According to r2SCAN meta-GGA, an O atom (bonded to 2 In, 1 Ga and 1 Zn; 3.59 Å from the defect) at an O vacancy (charge 0; the missing O was bonded to 3 In; nearest metals In at 1.9 Å, In at 2.0 Å, In at 2.1 Å, Zn at 2.9 Å and Ga at 3.4 Å) in melt-quenched amorphous InGaZnO$_{4}$ (quench rate 3 K/ps) (remark: not checked against measurements; a learned potential made the glass; with the core hole its sign may differ) has an initial-state O 1s core-level binding energy shift relative to the O average in the defect-free film of 0.30 eV and a defect-induced initial-state shift in the O 1s binding energy of the same atom of 0.13 eV.